r2SCAN+rVV10//rev-vdW-DF2 gives HCOOH adsorbed on Pt(111) (remark: the same calculation in rev-vdW-DF2 missed its lab check) a chemisorption or physisorption energy (negative if bound) of -0.82 eV and a formation energy taking H2O(g), CH4(g) and H2(g) as reference states of 1.43 eV.
HSE06-D3//r2SCAN+rVV10 gives Ru(EtCp)2 adsorbed on bare β-Ga2O3(010) (associative (non-dissociative) adsorption at 0.73 nm⁻²) (remark: not checked against measurements; the surface is metastable, as it has a lower form) an E_slab+ads − E_slab − E_ads,free of -1.63 eV.
r2SCAN+rVV10//rev-vdW-DF2 predicts that N2H4 on I-precovered Mo(321) (6.3 I/nm²) (surface cell area 1.11 nm²) (remark: the same calculation in rev-vdW-DF2 missed its lab check on clean surfaces) has a chemisorption or physisorption energy (negative if bound) of -1.54 eV and a change in adsorption energy relative to the clean surface (positive = weaker binding) of 0.51 eV.
r2SCAN+rVV10//rev-vdW-DF2 predicts that Si-terminated tetragonal WSi2(112) with 4.0 N(CH3)2 per nm² preadsorbed plus adsorbed atomic Cl (surface cell area 1.24 nm²) (remark: the same calculation in rev-vdW-DF2 missed its lab check on clean surfaces) has a chemisorption or physisorption energy (negative if bound) of -3.79 eV and a change in adsorption energy relative to the clean surface (positive = weaker binding) of 0.14 eV.
ωB97M-V//r2SCAN+rVV10 predicts that O3 adsorbed on fluorinated monoclinic ZrO2(001), with 7.5 bridging F per nm² (coverage 0.93 per nm², intact) (remark: not checked against measurements) has an E_slab+ads − E_slab − E_ads,free of -0.55 eV.
optB88-vdW//rev-vdW-DF2 predicts that Si3H8 on the Si-terminated CoSi2(111) surface bearing 3.4 acetylacetonate ligands per nm² (1.49 nm² cell, acac: acetylacetonate) (remark: the same calculation in rev-vdW-DF2 missed its lab check on clean surfaces; the layer has a lower arrangement that the search missed) has a chemisorption or physisorption energy (negative if bound) of -0.51 eV.
HSE06-D3//r2SCAN+rVV10 gives adsorption system of MoCl5 on hydroxylated In2O3(111) (bixbyite), 3.4 bridging OH nm^-2 (associative (non-dissociative) adsorption at 0.56 nm⁻²) (remark: not checked against measurements; partly dissociated, with a bond stretched by over 18%; at best metastable, as a reacted form is lower in r2SCAN+rVV10; a bond of the surface opens) an E_slab+ads − E_slab − E_ads,free of -4.02 eV.
r2SCAN+rVV10//rev-vdW-DF2 gives HF adsorbed on Si-terminated TaSi2(10-12) precovered with 15.7 F per nm² (surface cell area 1.53 nm²) (remark: the same calculation in rev-vdW-DF2 missed its lab check on clean surfaces; the surface itself rearranges; the layer rearranges into a lower form than its reference; the layer has a lower arrangement that the search missed; the search may have missed a lower arrangement of the layer; may include a further rebuilding of the surface) a chemisorption or physisorption energy (negative if bound) of -0.32 eV and a change in adsorption energy relative to the clean surface (positive = weaker binding) of -0.09 eV.
optB88-vdW//rev-vdW-DF2 predicts that Ni(acac)2 adsorbed on Ni/Si-terminated NiSi(111) precovered with 3.9 I per nm² (1.54 nm² cell, acac: acetylacetonate) (remark: the same calculation in rev-vdW-DF2 missed its lab check on clean surfaces) has a chemisorption or physisorption energy (negative if bound) of -2.22 eV.
optB88-vdW//rev-vdW-DF2 gives ZrBr3 on Al-terminated ZrAl3(110) with the ZrAl₃-type (D0₂₃) structure (remark: the same calculation in rev-vdW-DF2 missed its lab check) a chemisorption or physisorption energy (negative if bound) of -3.04 eV and a formation energy w.r.t. Zr(s) + HBr(g) + H2(g) of -6.01 eV.
rev-vdW-DF2//r2SCAN+rVV10 predicts that SiMe3Cl adsorbed on bare tetragonal SrTiO3(001), SrO-ended (associative (non-dissociative) adsorption at 0.83 nm⁻²) (remark: not checked against measurements; the real surface's reconstruction is left out; at best metastable, as a reacted form is lower in r2SCAN+rVV10) has an E_slab+ads − E_slab − E_ads,free of -0.55 eV.
optB88-vdW//rev-vdW-DF2 predicts that SiBr3I on Si-terminated HfSi(210) (b < c < a setting) (remark: the same calculation in rev-vdW-DF2 missed its lab check; an adsorbate has partly split; a pose with a barely broken bond is lower; some starts fell apart, so it may be short-lived) has a chemisorption or physisorption energy (negative if bound) of -2.67 eV and a ΔEf [HBr(g)/SiH4(g)/HI(g)/H2(g) reference] of -5.67 eV.